compound, case, functional, remark, result
GaN, "platinum interstitial, charge +1, spin 1/2, about C1 symmetry, nucleus: Pt with 3 N at 1.95 to 2.45 Å and 5 Ga at 2.23 to 2.67 Å, part of the defect and with the most spin", hybrid DFT (HSE06), -, net spin on the atom (in its Voronoi cell) 0.344 electrons; net s spin on the atom (in its PAW sphere) 0.001 electrons; net p spin on the atom (in its PAW sphere) 0.006 electrons; net d spin on the atom (in its PAW sphere) 0.328 electrons
2H-WS2 (P63/mmc) doped on the S site to Cl/(Cl + S) = 6.25% (2.3×10²¹ cm⁻³), "layered bulk, q = 0 dopants in a periodic supercell, cell fixed at the host r2SCAN+rVV10 lattice, dopant site 3m, spin-orbit coupling not included", LAK on r2SCAN+rVV10 geometries, "not checked against measurements; another form is close in energy, and other methods may prefer it; its carriers are neither clearly free nor bound", shift of the valence band edge on doping (aligned at the host's cores) -0.078 eV; spectral weight kept by the valence band edge 97 %; share of the valence band edge on Cl 0.5 %; spin splitting of the valence band edge (minority minus majority) 0.049 eV; shift of the conduction band edge on doping (aligned at the host's cores) -0.224 eV; spectral weight kept by the conduction band edge 76 %
second intermediate in the aqueous cleavage of the Si-Si bond of SiH(OSiH3)2-SiH3 (a cluster model of silicon's native oxide) by F⁻ with NH4⁺, "3 further explicit waters, etchant at 1 mol/L, its parts already together, associative path; at this point: with the bond broken and a new group on the center", B3LYP-D4/C-PCM, -, Si-Si distance (bond to the leaving group) 3.805 Å; Si-F distance (new bond) 1.618 Å; angle between the new bond and the bond to the leaving group 161 degrees
"Be/Si co-doped zinc-blende AlN (4.17% Be and 4.17% Si, as fractions of cation sites)", "stress-free, Al44Be2Si2N48 SQS supercell, one configuration", DFT (PBEsol), not checked against measurements, energy relative to the wurtzite phase 48.0 meV per formula unit